First-principles data

A (11-20)-oriented surface of CsCrSe2 (R-3m) (slab thickness = 5.8 Å) was studied in r²SCAN, where its surface energy equals 0.42 J/m2.
A (10-10)-oriented surface of Sc4PdCu2Ga (R-3m) (slab thickness = 4.0 Å) was studied in GAM (remark: doubtful: it includes the strain energy of another functional's geometry), where its surface energy equals 1.67 J/m2.
A (110)-oriented surface of TiVO4 (Pmma) (slab thickness = 7.9 Å) was studied in WC (remark: doubtful: it includes the strain energy of another functional's geometry), where its surface energy equals 1.09 J/m2.
A (101)-oriented surface of TiTa2Ru5Al2 (P4/mmm) (slab thickness = 12.1 Å) was studied in HSE (remark: doubtful: it includes the strain energy of another functional's geometry), where its surface energy equals 3.23 J/m2.
A (100)-oriented surface of KNaCdSnS4 (I-4) (slab thickness = 10.5 Å) was studied in HSE, where its surface energy equals 0.32 J/m2.
Within r²SCAN, a (100)-oriented surface of UPd2Ge2 (I4/mmm) (slab thickness = 8.2 Å) (remark: not the ground state; doubtful: it includes the strain energy of another functional's geometry) is found to have a surface energy of 1.43 J/m2.
A (010)-oriented surface of V7Ru5 (Cmmm) (slab thickness = 6.3 Å) was studied in r²SCAN, where its surface energy equals 2.66 J/m2.
Within PET-MAD-S 1.6 (machine-learned potential), a (010)-oriented surface of SnGeSeTe (R3m) (slab thickness = 10.4 Å) is found to have a surface energy of 0.39 J/m2.